Compound  Symmetry  Theory  Calculated least direct gap by G0W0 with spin-orbit coupling [eV]  Calculated excess of the least direct gap over the band gap by G0W0 with spin-orbit coupling [eV]
BiNa$_{2}$SbSe$_{4}$  No. 10  G0W0@r²SCAN (with r²SCAN's spin-orbit coupling added)  1.42  0.17
SnZrO$_{3}$  No. 148  G0W0@r²SCAN (with r²SCAN's spin-orbit coupling added)  4.86  0.95
NaLaO$_{4}$  No. 141  G0W0@r²SCAN (with r²SCAN's spin-orbit coupling added)  6.01  0.02
HgTe  No. 62  G0W0@r²SCAN (with r²SCAN's spin-orbit coupling added)  1.40  0.48